Simulation summary

Y5MgAu6 (Immm) by r²SCAN -> unscreened free-electron (Drude) plasma energy 4.36 eV, minimum Drude plasma frequency over polarization directions 3.99 eV, lowest plasmon energy ħω_pl 12.07 eV, plasmonic quality factor −ε_1/ε_2 at 633 nm 0.76, solar energy absorption of an opaque layer 35 %, visible light transmittance of a 10 nm film 51 %
MgCd3Se4 (P-43m) by r2SCAN+rVV10 shifted to the HSE06 gap -> optical absorption coefficient for vertical transitions at a wavelength of 589 nm 2.0 per μm, ideal solar cell efficiency for a 0.5 μm thick absorber with direct absorption only 21.0 %